- CaLa4Ru2 intermetallic (P21/m, No. 11): DFT-r2SCAN bulk resistivity times mean free path along the axis where the product is largest 56.7 ×10⁻¹⁶ Ω m², spin polarization of the current -16 %
- Ba2CuZn2 intermetallic (C2/m, No. 12): DFT-r2SCAN real permittivity ε′ at 633 nm -10, Im(ε) at 633 nm 9.5
- scandium iron carbide (ScFeC2) (P4/nmm, No. 129): DFT-r2SCAN Sc-site V_zz -0.59 ×10²¹ V/m², η_Q(Sc) 0.00, magnitude of the Sc quadrupole coupling constant 3.13 MHz, highest Sc NQR frequency 0.671 MHz, Fe-site V_zz 0.87 ×10²¹ V/m², η_Q(Fe) 0.00
- cobalt boride (Co7B3) (P63mc, No. 186): DFT-r2SCAN average Bader volume per Co atom 9.7 Å3, average Bader volume per B atom 7.3 Å3